Computed values

We ran HSE on BaSrZnP2 (space group Cmc21) (remark: without LO-TO splitting) and found that its highest-frequency Γ mode without LO–TO splitting is 276 cm⁻¹.